Cs2IrF2Br4 [C2/m], Al substituting for Ir, 1 in 4 by r²SCAN => theoretical largest spacing between adjacent energy levels near the Fermi level 1.340 eV, theoretical energy of the lowest unoccupied state relative to the highest occupied state 0.000 eV
Ga4TeSeS2, sheet by HSE => theoretical largest spacing between adjacent energy levels near the Fermi level 2.325 eV, theoretical energy of the lowest unoccupied state relative to the highest occupied state 2.325 eV
trigonal K2GeF6 [#164], neutral oxygen in an interstitial position (O_i), cell size N_atoms = 27 by GGA-PBEsol => theoretical largest spacing between adjacent energy levels near the Fermi level 3.624 eV, theoretical energy of the lowest unoccupied state relative to the highest occupied state 3.624 eV
rhombohedral AgBS2 [#161], potassium replacing silver (KAg), substituted fraction x = 1/6 by HSE => theoretical largest spacing between adjacent energy levels near the Fermi level 2.889 eV, theoretical energy of the lowest unoccupied state relative to the highest occupied state 2.889 eV
Ag3VTe4 [P-43m], Bi substituting for Te, 6.25% Bi by vdW-DF3-opt2 => theoretical largest spacing between adjacent energy levels near the Fermi level 0.248 eV, theoretical energy of the lowest unoccupied state relative to the highest occupied state 0.000 eV
trigonal ZrMo2O8 [#164], arsenic replacing molybdenum (AsMo), with 16.7% arsenic by HSE12s (remark: doubtful: the run may have ended in a false, metastable or unconverged electronic or spin state) => theoretical largest spacing between adjacent energy levels near the Fermi level 4.290 eV, theoretical energy of the lowest unoccupied state relative to the highest occupied state 0.000 eV
cubic Fr2NaFeCl6 [#225], neutral iron self-interstitial (Fe_i), cell size N_atoms = 30 by B3LYP (remark: doubtful) => theoretical largest spacing between adjacent energy levels near the Fermi level 1.505 eV
monoclinic SrHOI [#12], neutral oxygen monovacancy (VO), cell size N_atoms = 32 by HSE03 => theoretical largest spacing between adjacent energy levels near the Fermi level 4.953 eV, theoretical energy of the lowest unoccupied state relative to the highest occupied state 4.953 eV